First-principles data

* monoclinic Ag₃K₂CsC₆ (space group C2/m, no. 12): HSE06 Ag-site bond length averaged over the 2 nearest neighbours 2.038 angstrom